Crystal  Symmetry  System  Method  Remark  Result
bond cleavage in Ta(NH₃)Br₂* yielding Ta(NH₂)Br₂* + H* on ε-TaN(10-11) terminated by N atoms  -  -  harmonic transition-state theory on r2SCAN+rVV10//rev-vdW-DF2  the same calculation in rev-vdW-DF2 missed its lab check on barriers  lg(k_fwd/s⁻¹) at 200 °C 3.2; lg(k_fwd/s⁻¹) at 300 °C 4.7; lg(k_fwd/s⁻¹) at 400 °C 5.7; log10 kb (s⁻¹ per site, unit coverages) at 300 °C -7.6
amorphous mixed oxide of indium, gallium and zinc in the atomic proportions 3:1:2  -  O atom (bonded to 4 In; 3.14 Å from the defect) at an O vacancy (charge +2; the missing O was bonded to 3 In and 1 Zn; nearest metals In at 2.4 Å, In at 2.5 Å, In at 2.6 Å, Zn at 2.8 Å and In at 3.5 Å)  r²SCAN  such values missed their lab check; a learned potential made the glass  electric quadrupole coupling constant C_Q of the O-17 nucleus 1.97 MHz; ηQ 0.44
electron-impact cracking of MoF₄Cl gas to MoF₄⁺ + Cl + 2e⁻  -  -  CCSD(T)//ωB97X-D3(BJ)  not checked against measurements; some of this molecule's thresholds have a large triples correction  thermodynamic energy threshold E_thr at 0 K 12.17 eV
an O vacancy in amorphous In-Ga oxide (In:Ga = 3:1)  -  180-atom sample no. 1, Fermi level at the conduction band minimum, against ½O2  HSE  a learned potential made the glass; not checked against measurements  E_form,min + E_mig (long-range), charge +2 2.69 eV
H outdiffusion at θ-CuAl₂(001) (Al termination)  -  1.4 H atoms/nm², from its most stable site up to 2.15 Å deep to that on the surface  rev-vdW-DF2  not checked against measurements  attempt frequency at 300 °C 1.1e+13 s⁻¹
H interstitial defect near the Al₂O₃–Al₀.₂₅Ga₀.₇₅N(0001) interface  -  5.0 Å into the amorphous Al2O3 from interface 1, the Ga face, (0001), of Al0.25Ga0.75N against Al2O3, bonded to 1 O at charge +1, bonded to 2 Al at charge -1  HISS  one site in one model; its depth differs with its charge; the same calculation in HSE06 missed its lab check  ε(+1/-1) − E_VBM, Al₀.₂₅Ga₀.₇₅N 3.59 eV
NbBe12  I4/mmm  r2SCAN structure  PBEsol + Boltzmann transport with a constant mean free path  the same calculation in r2SCAN missed its lab check  ordinary low-field Hall coefficient RH for B ∥ a at 295 K (negative for electrons) 2.21 ×10⁻¹⁰ m³/C; low-field ordinary Hall coefficient RH at 295 K for B ∥ c 5.32 ×10⁻¹⁰ m³/C; orientationally averaged weak-field ordinary Hall coefficient at 295 K 3.25 ×10⁻¹⁰ m³/C
densified glassy SiO₂  -  one N2 molecule  PBE0-D3(BJ) on r2SCAN+rVV10 geometries  not checked against measurements; the glass is a bond-switching model  median permeation activation energy EP (5 cells, maximum along the most favorable pathway through the glass, measured from the free gas) 2.14 eV; median diffusion barrier over 5 cells (highest point on the lowest-barrier path through the glass, relative to the lowest-energy site) 2.03 eV
WO2(C2H5)Cl adsorbed on W(110)  -  -  rev-vdW-DF2  some starts fell apart, so it may be short-lived  longest intra-adsorbate W-O bond length 1.92 Å
clean α-Al₂O₃(0001)  -  surface Al atom (bonded to H and 3 O; 0.5 Å above the adsorbate-free surface's top heavy atom) beside reacted Si2H6 (split into H5Si2 (on O) and H (on Al)), coverage 0.73 per nm²  PBEsol ΔSCF on r2SCAN+rVV10 geometries  its lab check passed, but had no case like this; other products may be lower  ΔBE(Al 2p3/2) vs. the substrate peak -0.12 eV
bare TiN(100)  -  dicarbonyl(methylcyclopentadienyl)(nitrosyl)molybdenum adsorbed on a full inhibitor layer of bis(dimethylamino)dimethylsilane (bound by SiMe2(NMe2)2 → SiC4H12N* + C2H6N*; 1.1 per nm²), 1.78 nm² cell, gas at 10 Pa  transition-state theory on r2SCAN+rVV10  not checked against measurements; it binds more strongly between the inhibitors; with estimated vibrations  log10 θeq of the intact molecule at 250 °C, neglecting reactions -2.0
the gas-phase dissociation SiMe2(OSiMe3)⁺ → SiMe(OSiMe3)⁺ + CH3  -  -  ωB97M-V//ωB97X-D3(BJ)  not checked against measurements  ΔE_diss(0 K) 4.13 eV
first transition state in the aqueous cleavage of the B-O bond of [B(OH)3-OSiH3]⁻ (a cluster model of borosilicate glass) by acid hydrolysis with H3O⁺  -  3 further explicit waters, etchant at 1 mol/L, dissociative path; at this point: B-O breaks  B3LYP-D4/C-PCM  -  interatomic distance r(B-O) for the bond to the departing group 1.876 Å; imaginary frequency magnitude 199 1/cm
gaseous InMe(NH3)  -  name: ammine(methyl)indium  ωB97M-V//ωB97X-D3(BJ)  not checked against measurements; the ion is at best metastable  negative-ion vertical detachment energy (ion made up of loosely held fragments) 0.22 eV
HfZrO4  Pc  Sb on Hf's site, an ordered alloy, in its lowest form at each charge  r²SCAN  not checked against measurements  minimum eigenvalue of the elastic dipole tensor P(q = +1), electron chemical potential at the VBM (positive for a defect that expands the host) -4.2 eV; elastic dipole tensor, middle principal component, q = +1, EF at VBM, positive if the defect expands the lattice 0.9 eV; largest eigenvalue of the defect force-dipole tensor at charge +1, with the Fermi level at the valence band edge (positive when the defect expands the lattice) 7.1 eV
In₂O₃ (amorphous)  -  O atom (bonded to 4 In at 2.18 to 2.31 Å) (the higher in coupling of 2 such), defect-free, quenched sample 4  HSE06 on r2SCAN geometries  such values missed their lab check; a learned potential made the glass  electric quadrupole coupling constant C_Q of the O-17 nucleus 3.15 MHz
4H-SiC  P6₃mc, #186  aluminum at the silicon position (AlSi), 4H polytype, hexagonal (h) Si site, charge -1, no free-carrier scattering, 1e20 defects/cm³, averaged over directions  r2SCAN + T-matrix and Boltzmann transport  this method missed its lab check on dopants that give free carriers; the defect's scattering is probably a little low  relative decrease in lattice thermal conductivity κL at 300 K 9.8 %; additional thermal resistivity at 300 K 0.25 m K/kW
bare ruthenium (0001) substrate  -  band of the Ru-O stretch of O bonded to Mo and Ru (the lower in wavenumber of 2 such; one mode per cell) at the reacting site after the step MoO2Cl2 → MoO2Cl* + Cl*, 1.0 nm² cell  r2SCAN+rVV10  such values missed their lab check in r2SCAN+rVV10; the product may have lower forms  harmonic vibrational frequency 389 1/cm
monoclinic HfO₂(001) after amination, with 3.8 bridging NH₂ and 3.8 bridging OH per nm²  -  etch step *Hf + *NH2 + HF(g) + NH3(g) → *Hf-F + NH3(g) + NH3(g) (HF turning NH2 into NH3, with NH3 as the proton's relay), 1.06 nm² cell  rev-vdW-DF2//r2SCAN+rVV10  not checked against measurements; a better way to the gas may need less; the surface is metastable, as it has a lower form  energy required to desorb both product molecules into the gas phase 1.47 eV
AlCl₂(ads) → AlCl(ads) + Cl(ads) on the Rh(211) surface  -  -  optB88-vdW//rev-vdW-DF2  the same calculation in rev-vdW-DF2 missed its lab check  intrinsic activation energy of the surface step, from the adsorbed reactant 0.01 eV
the gas-phase dissociative ionization e⁻ + CaMe → Ca⁺ + CH3 + 2 e⁻  -  -  PBE0-D3(BJ)//ωB97X-D3(BJ)  not checked against measurements  thermodynamic energy threshold E_thr at 0 K 7.61 eV
InGaZnO₄  P2/m, #10  nitrogen at the oxygen position (NO), with its cations ordered, on the O site with 2 Ga + 2 Zn neighbours at a mean 2.03 Å, net spin 1 μB at charge 0 and 0 μB at charge -1  r²SCAN  such values missed their lab check  full width at half maximum of the emission band at 0 K for hole capture at charge -1 0.38 eV
Cu(111) (clean surface)  -  reaction RuCpEt(CO)2 → Ru(C5H5)(CO)2* + Et* (RuCpEt(CO)2 = dicarbonyl(cyclopentadienyl)(ethyl)ruthenium), 0.88 nm² cell, gas at 10 Pa  transition-state theory on rev-vdW-DF2//r2SCAN+rVV10  this method missed its lab check on sticking probabilities; a lower path may exist; the saddle may be that of another motion; with estimated vibrations  Arrhenius activation energy of the surface reaction starting from the adsorbed state at 250 °C 0.96 eV; log10 of the forward rate constant from the adsorbed state (s⁻¹) at 250 °C 2.4; log10 of the rate constant of the reverse reaction in s⁻¹ at 250 °C -1.7; log10 of the fraction of impinging molecules that react at 250 °C -9.5
perovskite CaTiO3 with 1 Ti vacancy and 2 O vacancies in 8 formula units  -  lowest arrangement found, stress-free, space group P1  GGA-PBEsol  not checked against measurements  lowest non-acoustic phonon frequency at the gamma point (37-atom cell, LO-TO splitting omitted) 69 1/cm; maximum zone-center optical frequency ω_max for the 37-atom cell excluding LO-TO splitting 854 1/cm
SiH₂SiH₂ on Si-terminated CoSi₂(111)  -  -  rev-vdW-DF2  a bond is so stretched that an adsorbate may be little more than its pieces; some starts fell apart, so it may be short-lived  minimum adsorbate–surface Si–Co distance 2.27 Å; shortest adsorbate-surface Si-Si bond length 2.39 Å; Si–H bond length in the adsorbate 1.50 Å
gas-phase dissociation TeCl(NEtMe)⁻ → TeCl + NEtMe⁻  -  -  ωB97M-V//ωB97X-D3(BJ)  not checked against measurements  ΔE_diss(0 K) 2.84 eV
H interstitial in 1:2:1 (In:Ga:Zn) amorphous In-Ga-Zn oxide  -  Fermi level at the conduction band minimum, against ½H2  r²SCAN  a learned potential made the glass; not checked against measurements  σ of the defect formation energy E^f over all sampled sites for q = +1 0.26 eV; site-to-site standard deviation of the defect formation energy (q = -1, hydride only for q = -1) 0.37 eV
pseudomorphic Al₀.₂₅Ga₀.₇₅N/GaN(0001)  -  N atom (bonded to 4 Ga at 1.94 to 1.95 Å; 1.0 Å into the GaN from the interface at the N face (000-1) of GaN) in a stack  PBEsol ΔSCF on HSE06 geometries  atoms' shifts narrowly missed their lab check; one small model of the interface; the alloy is an ordered stand-in  core-level shift (CLS) of N 1s from its mean binding energy at interior sites of the GaN -0.04 eV; ΔEB(N 1s, initial state) relative to the GaN interior mean -0.05 eV; final-state (relaxation) component of the N 1s chemical shift referenced to the mean peak position inside the GaN 0.01 eV
B-Ta₂O₅  -  tungsten in an interstitial position (Wᵢ)  HSE  a lower state may be missing; spin-orbit coupling matters here, and is left out; less sure for a partly filled d or f shell; the host's gap is unsure; this method missed its lab check  transition level ε(4+/5+) measured from the VBM 3.00 eV; transition level ε(4+/5+) measured down from the CBM 1.76 eV; transition level ε(2+/4+) measured from the VBM 3.27 eV; transition level ε(2+/4+) measured down from the CBM 1.49 eV
pair of neutral Cr and Nb atoms in vacuum  -  lowest electronic state found, relative to the separate atoms  scalar-relativistic r2SCAN  not checked against measurements  interatomic potential at 0.25 Å 10108.4 eV; interatomic potential at 0.3 Å 6711.2 eV; interatomic potential at 0.35 Å 4465.7 eV; interatomic potential at 0.4 Å 3098.4 eV; interatomic potential at 0.45 Å 2225.3 eV; interatomic potential at 0.5 Å 1631.2 eV
AlN  -  lanthanum at the aluminum position (LaAl), neutral, 1e20 defects/cm³, averaged over directions  HSE06 (partly with r2SCAN force constants) + T-matrix and Boltzmann transport  the same calculation in r2SCAN missed its lab check; from a small supercell, whose images affect the defect strongly  lattice thermal conductivity κL at 200 K 133 W/mK; lattice thermal conductivity κL at 400 K 89.3 W/mK; lattice thermal conductivity κL at 600 K 67.2 W/mK
ZnO  -  zinc vacancy paired with hydrogen in an interstitial position (V_Zn–Hᵢ), charge +1, spin 1, about Cs symmetry, nucleus: Zn with 4 O at 1.94 to 2.01 Å, 2.01 Å from the atom with the most spin, mean of 2 alike, the higher in isotropic coupling's size of 2 such  DD-PBE0 on HSE06 geometries  the isotropic part lacks core polarization  ⁶⁷Zn isotropic hyperfine interaction A_iso -9.58 MHz; b(⁶⁷Zn) (hyperfine convention A∥ = a + 2b) -0.96 MHz